At the optB88-vdW//rev-vdW-DF2 level, RuOF4 adsorbed on Ru(0001) precovered with 9.8 O per nm² (1.02 nm² cell) (remark: the same calculation in rev-vdW-DF2 missed its lab check on clean surfaces; the layer rearranges into a higher form than its reference, and a lower one may exist) shows an adsorption energy (negative if bound) of -1.95 eV and a change in adsorption energy from the clean surface (positive if weaker) of 2.74 eV.